r²SCAN+rVV10 gives the reaction Hf(C2H5)* + Cl* + C2H6(g) → Hf(C2H5)2* + HCl(g) at a top Hf atom (originally bonded to 4 O and 3 Cl) on Cl-terminated m-HfO2(-111) (9.2 Cl nm⁻²) (simulation cell with a 1.31 nm² cross-section parallel to the surface) (remark: not checked against measurements; includes the strain of a crowded layer; may include a rearrangement of the surface) a ΔE of ligand uptake of 2.15 eV.